{"formula": "InGaAs₂", "case": "Ga recoil, CuAu-ordered zinc blende structure, bonded to 4 As, 144-atom cell at 0 K, kicked along [0.32 -1 -0.62], 23° from pointing at a bonded neighbour, on a line that passes 1.0 Å from the As atom 2.3 Å ahead, one trajectory after a recoil of 24.8 eV", "xc": "r²SCAN molecular dynamics", "time to peak potential energy [fs]": 179.2, "distance of the primary knock-on atom (PKA) from its initial position when the potential energy is highest [angstrom]": 3.54, "minimum As–As distance reached in the cell [angstrom]": 2.09, "minimum As–Ga distance reached in the cell [angstrom]": 1.64, "minimum As–In distance reached in the cell [angstrom]": 2.17, "minimum Ga–Ga distance reached in the cell [angstrom]": 2.23}